First-principles data

Crystal  Symmetry  Method  Heat of formation [eV atom⁻¹]
LiAu2  Immm  DFT (r2SCAN)  -0.40
Na4Tl15Te20  P4  r2SCAN+rVV10  -0.33
KTlWO4  C2/m  r2SCAN+rVV10  -2.07
Mg4Pt5ZnGe5  I-4  DFT (PBEsol)  -0.53